{"compound": "Cr2 Mn1 Se4", "space_group": "P-1", "system": "neutral H_i center, supercell of 28 atoms", "method": "TASK", "total spin magnetic moment of the cell [Bohr magnetons]": 1, "largest on-site spin moment [Bohr magnetons]": 4.332}
{"compound": "Cr1 Nb2 Ru3", "space_group": "R-3m", "method": "SCAN+rVV10", "N(E) within ~0.4 eV of EF [states/eV per atom]": 0.982}